DFT results

* Ba2MgZnN (P4/mmm): HSE06 mean atomic volume 27.7 Å³/atom